DFT results

When cleavage through a sheet of Zr on Cu sites in the (111) plane of Cu (Fm-3m) (4.52 Zr per nm² or 1 per 4 primitive cells of the plane, neutral cell, cut between atomic planes 2.06 Å apart) is calculated with r²SCAN, the traction (at a rigid opening of 0.25 Å) is 16.0 GPa, the traction (at a rigid opening of 0.45 Å) is 19.6 GPa, the traction (at a rigid opening of 0.51 Å) is 19.7 GPa, the traction (at a rigid opening of 0.65 Å) is 19.0 GPa, the traction (at a rigid opening of 0.9 Å) is 16.2 GPa and the traction (at a rigid opening of 1.4 Å) is 9.87 GPa.